Calculated properties

[r²SCAN] V₃Pb (P6₃/mmc), -0.5% biaxial strain in the (0001) plane: lattice constant a = 5.701 Å, lattice constant c = 4.543 Å, density = 9.349 g/cm³, mean distance to the nearest neighbour = 2.586 Å, shortest distance from V to its first shell of neighbours = 2.496 Å, longest distance from V to its first shell of neighbours = 3.205 Å